Calculated properties

[RPBE] Cu diffusion along the Σ3 (112)[1-10] symmetric tilt grain boundary in fcc Ir (remark: the same calculation in r2SCAN missed its lab check): substitutional Cu energy relative to the most stable Cu site there = 0.00 eV, energy of the Cu–vacancy pair on the Ir lattice sites above the Cu ground-state configuration there = 1.41 eV, relative energy of the Cu interstitial or interstitialcy, referenced to the most stable Cu state there = 2.32 eV